[r2SCAN+rVV10] La3AsNS in P21/m: As 4p orbital occupancy per atom = 3.8, arsenic 4p band centre (filled states only, Fermi level at zero) = -2.32 eV, N 2p orbital occupancy per atom = 3.8, nitrogen 2p band centre (filled states only, Fermi level at zero) = -2.71 eV, S 3p orbital occupancy per atom = 4.6, sulfur 3p band centre (filled states only, Fermi level at zero) = -4.43 eV